{"formula": "monoclinic BS3Y", "sg": "C2/m, monoclinic", "xc": "PBEsol", "remark": "without LO-TO splitting", "top zone-centre optical mode [cm^-1]": 686}
{"formula": "monoclinic HLuSeTe", "sg": "Pm, monoclinic", "xc": "vdW-DF-cx", "me* [m₀]": 0.51}
{"formula": "monoclinic Br3I2In3Tl2", "sg": "C2/m, monoclinic", "xc": "PBEsol", "me* [m₀]": 0.24}
{"formula": "tetragonal AgGa2Y3", "sg": "P4/mmm, tetragonal", "xc": "PET-OMat-S (machine-learned potential)", "volume [Å³/atom]": 23.3}
{"formula": "rhombohedral F6NiSc", "sg": "R-3, rhombohedral", "case": "under an applied pressure of 6 GPa", "xc": "r2SCAN", "volume [Å³/atom]": 11.2}
{"formula": "orthorhombic CaCu4La", "sg": "Imm2, orthorhombic", "xc": "HSE06", "density of states within about 0.2 eV of the Fermi energy [states/eV per atom]": 0.450}
{"formula": "tetragonal CuIn2SbSe2", "sg": "I-4m2, tetragonal", "xc": "PBEsol", "lowest optical phonon frequency at Γ (imaginary shown as negative) [cm^-1]": 32.69}
{"formula": "In4BAsP2Sb2", "sg": "Cm", "xc": "HSE06", "computed band gap [eV]": 0.55}
{"formula": "Ba2AgAuO4", "sg": "C2/m", "xc": "HSE06", "remark": "doubtful", "harmonic average of the effective mass of holes over crystal directions [m₀]": 1.479}
{"formula": "orthorhombic Cu2S3Sn", "sg": "Imm2, orthorhombic", "xc": "BEEF-vdW", "computed band gap [eV]": 0.00}
{"formula": "monoclinic Mo3SSe3Te2", "sg": "Cm, monoclinic", "xc": "r²SCAN+rVV10", "harmonic average of the effective mass of holes over crystal directions [m₀]": 1.107, "largest normal-mode wavenumber at the simulation cell's Brillouin-zone center [cm^-1]": 392.5, "enthalpy of mixing ΔH_mix from the Cm end members MoSSe and MoTeSe [meV atom⁻¹]": -0.570}
{"formula": "orthorhombic Be2Cd2S3Se", "sg": "Pmm2, orthorhombic", "xc": "r2SCAN", "remark": "doubtful", "harmonic average of the effective mass of holes over crystal directions [m₀]": 0.472}